Computed values

Calculations on the recoil ejection of SiCl from the surface of Si(100)-2×1 passivated with one OH/H pair per dimer, OH aligned along one side of the row, after OH-to-Cl exchange at 0.8 nm⁻² (10.16 eV center-of-mass recoil of SiCl along the outward normal, with its Si atom 2.10 Å below the highest atom and 3 Si-Si bonds to the substrate, cell area 1.18 nm², T = 0 K, one trajectory) with r2SCAN molecular dynamics yield a ΔPE at 112.3 fs of 7.73 eV and a ΔPE at 146.8 fs of 8.00 eV.